Calculated properties

| formula | case | theory | remark | result |
|---|---|---|---|---|
| amorphous InGaZnO<sub>4</sub> quenched at 270 K/ps | Zn atom (neighbours O at 2.01, 2.06, 2.07, 2.10 and 2.46 Å; nearest metal In at 3.05 Å; 1.76 Å from the defect) at an O vacancy (charge +1; the missing O was bonded to 2 In and 2 Zn; nearest metals Zn at 1.8 Å, In at 2.0 Å, Zn at 2.1 Å, In at 2.4 Å and Ga at 3.4 Å) | HSE06 on r2SCAN geometries | a learned potential made the glass; it may ionize in a larger cell; this form is never the stable one in HSE06 | integrated s spin density within the atom's PAW sphere 0.016 electrons; n<sub>p</sub>↑ − n<sub>p</sub>↓ within the atomic PAW sphere 0.012 electrons; d component of the site-projected spin magnetisation (PAW sphere) 0.009 electrons |
| non-crystalline Ga-Zn oxide of metal composition Ga:Zn = 1:2 | O atom (neighbours Ga at 1.81 Å (which has 3 O), Zn at 1.99 Å (5 O), Zn at 2.03 Å (3 O), Zn at 2.11 Å (4 O); 2.68 Å from the defect) at an O vacancy holding one H (charge 0; as H on metal; the missing O was bonded to 2 Ga and 1 Zn; nearest metals Zn at 1.6 Å, Ga at 1.8 Å, Zn at 3.0 Å, Ga at 3.0 Å and Zn at 3.4 Å) | LAK on r2SCAN geometries | a learned potential made the glass; this form is never the stable one in HSE06 | integrated s spin density within the atom's PAW sphere 0.004 electrons; n<sub>p</sub>↑ − n<sub>p</sub>↓ within the atomic PAW sphere 0.076 electrons |